- GaIrTiMg (space group No. 216): HSE06 calculated band gap Eg 0.00 eV
- Cu3ZrSi2 (space group No. 12): r2SCAN mean atomic volume 14.0 Å³ per atom
- Nb5Ta2Ti4 (space group No. 2): r2SCAN bulk resistivity times mean free path along the axis where the product is largest 10.1 ×10⁻¹⁶ Ω m², current spin polarization 11 %
- Sn2AuAs3 (space group No. 9): HSE06 calculated band gap Eg 0.00 eV